Calculated properties

TiCu6GeSe8 (I-4m2), iodine incorporated on the selenium sublattice (I_Se) (next to 3 Cu and 1 Ti), 1/16 substitution | PBEsol | ΔE_sub -0.47 eV
PdHgRh2O6 (Cmmm), nitrogen incorporated on the oxygen sublattice (N_O) (2-fold site), 1/18 substitution | MACE-MPA-0 (machine-learned potential) | ΔE_sub 3.24 eV
Mg4LaY (F-43m), Ca substituting for Y, 1 in 8 | optB88-vdW (remark: doubtful: it includes the strain energy of another functional's geometry) | ΔE_sub -0.28 eV
TiSi2 (P3_212), lithium incorporated on the silicon sublattice (Li_Si), 1/18 substitution | HSE06 | ΔE_sub 1.83 eV